DFT results

r²SCAN+D3(BJ) gives monoclinic VSn₂TaTe₇Se [Pm] a reflectance R at λ = 589 nm of 40.62 %, a 589 nm refractive index of 2.842, an optical constant k at λ = 589 nm of 2.094, a 193 nm refractive index of 1.299 and an optical constant k at λ = 193 nm of 2.098.
r2SCAN meta-GGA predicts that Pd2AuSn [Pmmm] (on the lattice of Pd2CuSn) has a reflectance R at λ = 589 nm of 61.07 %, a 589 nm refractive index of 2.720, an optical constant k at λ = 589 nm of 3.756, a 193 nm refractive index of 1.642 and an optical constant k at λ = 193 nm of 1.792.
r2SCAN meta-GGA predicts that tetragonal TaW₄Mo₅ [P4/mmm] (remark: doubtful: two programs disagree under PBEsol) has a reflectance R at λ = 589 nm of 55.10 %, a 589 nm refractive index of 3.597, an optical constant k at λ = 589 nm of 3.303 and an optical constant k at λ = 193 nm of 3.425.
r2SCAN meta-GGA predicts that Co4N [Pm-3m] (at 12 GPa) has a reflectance R at λ = 589 nm of 55.64 %, a 589 nm refractive index of 2.495, an optical constant k at λ = 589 nm of 3.207, a 193 nm refractive index of 1.464 and an optical constant k at λ = 193 nm of 1.897.
As measured, GeTe (R3m) has a refractive index of 6. DFT (PBEsol) predicts that B2 germanium monotelluride has a reflectance R at λ = 589 nm of 75.65 %, a 589 nm refractive index of 2.750, an optical constant k at λ = 589 nm of 5.578, a 193 nm refractive index of 0.618 and an optical constant k at λ = 193 nm of 2.386.
DFT (PBEsol) gives tetragonal YPtPO [P4/nmm] (on the lattice of LaPtPO) a reflectance R at λ = 589 nm of 26.40 %, a 589 nm refractive index of 3.054, an optical constant k at λ = 589 nm of 0.403, a 193 nm refractive index of 2.137 and an optical constant k at λ = 193 nm of 1.486.
r2SCAN meta-GGA predicts that CePtSi [I41md] (at 1.5 GPa) has a reflectance R at λ = 589 nm of 55.25 %, a 589 nm refractive index of 2.464, an optical constant k at λ = 589 nm of 3.166, a 193 nm refractive index of 1.554 and an optical constant k at λ = 193 nm of 1.983.
HSE06+BSE gives LuScC3N6 [Cm] a reflectance R at λ = 589 nm of 17.19 % and a 589 nm refractive index of 2.417.
r²SCAN+D3(BJ) predicts that Ta2MoS2Se4 [P3m1] has a reflectance R at λ = 589 nm of 33.47 %, a 589 nm refractive index of 3.634, an optical constant k at λ = 589 nm of 0.613, a 193 nm refractive index of 2.095 and an optical constant k at λ = 193 nm of 2.352.
r2SCAN meta-GGA predicts that trigonal RbFeO₆I [P312] (at 5 GPa) (remark: doubtful: two programs disagree under PBEsol) has a reflectance R at λ = 589 nm of 16.19 %, an optical constant k at λ = 589 nm of 0.001, a 193 nm refractive index of 1.447 and an optical constant k at λ = 193 nm of 0.832.
Experimentally, unstrained KNbO3 (Amm2) has a refractive index of 2.3. HSE06+BSE predicts that cubic perovskite potassium niobium oxide (+1% uniaxial strain along [001], other dimensions held) has a reflectance R at λ = 589 nm of 20.63 % and a 589 nm refractive index of 2.664.
DFT (PBEsol) gives tetragonal NbCu [P4/mmm] a reflectance R at λ = 589 nm of 55.63 %, a 589 nm refractive index of 2.831, an optical constant k at λ = 589 nm of 3.293, a 193 nm refractive index of 1.553 and an optical constant k at λ = 193 nm of 2.216.
r2SCAN meta-GGA predicts that orthorhombic TiNi₆Al [Pmm2] (on the lattice of TiCu6Al) has a reflectance R at λ = 589 nm of 62.15 %, a 589 nm refractive index of 3.406, an optical constant k at λ = 589 nm of 4.072, a 193 nm refractive index of 1.292 and an optical constant k at λ = 193 nm of 2.094.
HSE06+BSE predicts that trigonal Sc₂ZnGeO₅ [P3m1] has a reflectance R at λ = 589 nm of 18.86 % and a 589 nm refractive index of 2.535.
DFT-LDA gives tetragonal AuCu₂AsSe₄ [P4̄2m] a reflectance R at λ = 589 nm of 49.44 %, a 589 nm refractive index of 2.942, an optical constant k at λ = 589 nm of 2.781, a 193 nm refractive index of 1.643 and an optical constant k at λ = 193 nm of 2.129.
SOGGA predicts that tetragonal Ca₂HfNbSe₆ [P4/mmm] (on the lattice of Sr2HfNbSe6) has a reflectance R at λ = 589 nm of 34.46 %, a 589 nm refractive index of 2.448, an optical constant k at λ = 589 nm of 1.747, a 193 nm refractive index of 1.575 and an optical constant k at λ = 193 nm of 1.647.
DFT (PBEsol) gives tetragonal FeNi₉Li₂ [P4/mmm] (on the lattice of FeNi9Cu2) a reflectance R at λ = 589 nm of 71.20 %, a 589 nm refractive index of 2.195, an optical constant k at λ = 589 nm of 4.503, a 193 nm refractive index of 0.911 and an optical constant k at λ = 193 nm of 1.870.
r2SCAN meta-GGA gives trigonal ZrTaNb [P3m1] (-1.2% biaxial strain in the (0001) plane) a reflectance R at λ = 589 nm of 57.95 %, a 589 nm refractive index of 2.037, an optical constant k at λ = 589 nm of 3.187, a 193 nm refractive index of 1.036 and an optical constant k at λ = 193 nm of 2.804.
HSE06+BSE gives cubic GeSnO₃ [Pm3̄m] a reflectance R at λ = 589 nm of 22.45 % and a 589 nm refractive index of 2.801.
DFT (PBEsol) gives Cs2TcF6 [P-3m1] a reflectance R at λ = 589 nm of 7.362 %, a 589 nm refractive index of 1.745, an optical constant k at λ = 589 nm of 0.000, a 193 nm refractive index of 1.762 and an optical constant k at λ = 193 nm of 0.029.
DFT (PBEsol) predicts that tetragonal ordered Ge₀.₅Sn₀.₅Te [P4/mmm] has a reflectance R at λ = 589 nm of 74.32 %, a 589 nm refractive index of 3.322, an optical constant k at λ = 589 nm of 5.750, a 193 nm refractive index of 1.513 and an optical constant k at λ = 193 nm of 2.129.
EV93 gives trigonal Ga₄NP₃ [P3m1] (-1% uniaxial strain along [1-100]) a reflectance R at λ = 589 nm of 27.79 %, a 589 nm refractive index of 3.217, an optical constant k at λ = 589 nm of 0.193, a 193 nm refractive index of 1.815 and an optical constant k at λ = 193 nm of 2.757.
DFT (PBEsol) predicts that Ta2PdNiSi4 [Pm] has a reflectance R at λ = 589 nm of 52.81 %, a 589 nm refractive index of 3.750, an optical constant k at λ = 589 nm of 3.037, a 193 nm refractive index of 1.923 and an optical constant k at λ = 193 nm of 2.781.
TPSS gives Cd2WNbN4 [P-6m2] (at 10 GPa) a reflectance R at λ = 589 nm of 33.49 %, a 589 nm refractive index of 3.363, an optical constant k at λ = 589 nm of 1.090, a 193 nm refractive index of 2.358 and an optical constant k at λ = 193 nm of 2.523.
r2SCAN meta-GGA gives tetragonal Pb₃HgTe₄ [P4/mmm] (at 6 GPa) a reflectance R at λ = 589 nm of 63.16 %, an optical constant k at λ = 589 nm of 4.308, a 193 nm refractive index of 1.267 and an optical constant k at λ = 193 nm of 1.458.
rev-vdW-DF2 predicts that monoclinic ordered Ga₀.₂₅In₀.₇₅As₀.₅Sb₀.₅ [Pm] has a reflectance R at λ = 589 nm of 45.05 %, a 589 nm refractive index of 4.545, an optical constant k at λ = 589 nm of 1.529, a 193 nm refractive index of 0.813 and an optical constant k at λ = 193 nm of 2.100.
r2SCAN meta-GGA predicts that Cd5Se4Te [I4/mmm] has a reflectance R at λ = 589 nm of 33.00 %, a 589 nm refractive index of 3.658, an optical constant k at λ = 589 nm of 0.378 and an optical constant k at λ = 193 nm of 1.843.
r2SCAN meta-GGA gives orthorhombic GaB₃N₃P [Amm2] (remark: doubtful) a reflectance R at λ = 589 nm of 21.70 %, a 589 nm refractive index of 2.352 and an optical constant k at λ = 589 nm of 0.884.
r2SCAN meta-GGA predicts that tetragonal Nb₅Mo₃ [P4/mmm] has a reflectance R at λ = 589 nm of 59.41 %, a 193 nm refractive index of 1.007 and an optical constant k at λ = 193 nm of 3.038.
AK13 predicts that orthorhombic CuAsN₂ [Fdd2] (I-42d order) has a reflectance R at λ = 589 nm of 31.73 %, a 589 nm refractive index of 3.235, an optical constant k at λ = 589 nm of 1.009, a 193 nm refractive index of 2.139 and an optical constant k at λ = 193 nm of 1.124.
DFT (PBEsol) gives hexagonal Hf₃IrCu₂Al₃ [P6̄2m] (at 12 GPa) a reflectance R at λ = 589 nm of 52.75 %, a 589 nm refractive index of 3.174, an optical constant k at λ = 589 nm of 3.074, a 193 nm refractive index of 2.094 and an optical constant k at λ = 193 nm of 2.235.
DFT (PBEsol) gives Mn2TaNbO8 [P2] a reflectance R at λ = 589 nm of 23.55 %, a 589 nm refractive index of 2.850, an optical constant k at λ = 589 nm of 0.299, a 193 nm refractive index of 1.744 and an optical constant k at λ = 193 nm of 1.514.